DFT results

Within DD-RSH-CAM, as a correction to r²SCAN+rVV10, a (0001)-oriented surface of In1 Se3 Si1 [P$\bar{3}$1m] is found to have a depth of the valence band maximum below the vacuum level from DD-RSH-CAM of 6.45 eV and an EA (DD-RSH-CAM) of 4.55 eV.
Within DD-RSH-CAM, as a correction to r²SCAN+rVV10, a (10$\bar{1}$0)-oriented surface of Cu1 La3 S7 Si1 [P6$_3$] is found to have a depth of the valence band maximum below the vacuum level from DD-RSH-CAM of 6.32 eV and an EA (DD-RSH-CAM) of 3.30 eV.
Within DD-RSH-CAM, as a correction to r²SCAN, a (001)-oriented surface of Ba3 O6 Sc2 [I4/mmm] is found to have a depth of the valence band maximum below the vacuum level from DD-RSH-CAM of 5.66 eV and an EA (DD-RSH-CAM) of 0.96 eV.
Within DD-RSH-CAM, as a correction to r²SCAN, a (0001)-oriented surface of Ba1 Ca2 Mg1 O8 Si2 [P$\bar{3}$] (remark: about 1.7 eV less on a face of like energy) is found to have a depth of the valence band maximum below the vacuum level from DD-RSH-CAM of 8.10 eV and an EA (DD-RSH-CAM) of -0.70 eV.